Calculated properties

| formula | space group | system | theory | remark | result |
|---|---|---|---|---|---|
| bare Si(001)-2×1 | - | band of the Si-Si stretch of Si bonded to three Cl and Si (mixed with the symmetric Si-Cl stretch of Cl bonded to Si; one mode per cell) at the reacting site after the step SiHCl3(g) → SiCl3* + H* (at the two atoms of one dimer (bare Si and bare Si)), computational cell 2.4 nm² in area | rev-vdW-DF2 | the product may have lower forms | harmonic normal-mode frequency 522 cm-1 |
| α-quartz silica | P3_221, #154 | C–Hf complex (C_O–Hf_Si), charge +1, C1 symmetry, local vibrational mode: the only one, mainly a stretch of O-C | r2SCAN meta-GGA | its lab check passed, but had no case like this | mode frequency (harmonic) 1312 cm-1; harmonic vibrational wavenumber after ¹²C → ¹³C isotopic substitution of the defect's C 1283 cm-1; harmonic frequency ω with an O atom 1.37 Å away from the defect's C labeled as ¹⁸O instead of ¹⁶O 1290 cm-1 |
| β-Si3N4(0001) with 6.0 NH2 and 6.0 NH per nm² | - | band of the bend of NH bonded to two Si (the lower in wavenumber of 2 such; one mode per cell) at the reacting site before the step N-H* + Hf(NMe2)4 → N-Hf(NMe2)3* + HNMe2, 1.5 nm² cell | r²SCAN+rVV10 | such values missed their lab check in r2SCAN+rVV10 | harmonic normal-mode frequency 779 cm-1 |